DFT-PBE predicts that the vanadium tantalum titanium carbide V2TaTiC4 (space group P2/c, no. 13) (+1.5% biaxial strain in the (100) plane, other dimensions held) (remark: doubtful) has an energy relative to the unstrained cell of 9.495 meV/atom.

DFT-PBE predicts that lanthanum yttriate (space group P3m1, no. 156) (-1% biaxial strain in the (10-10) plane) has an energy relative to the unstrained cell of 0.842 meV/atom and a mean in-plane stress, positive in tension of -0.833 GPa.